Calculations on gaseous B(NH2)3 (name: triaminoborane) with ωB97M-V//ωB97X-D3(BJ) yield a vertical ionization energy of 9.11 eV. Calculations on gaseous VOF (name: fluorooxovanadium) with r²SCAN-D4//ωB97X-D3(BJ) (remark: not checked against measurements) yield a vertical ionization energy of 9.11 eV, an adiabatic ionization energy of 8.49 eV, a vertical electron affinity of 1.65 eV, an adiabatic electron affinity of 1.78 eV and an anion vertical detachment energy of 1.80 eV.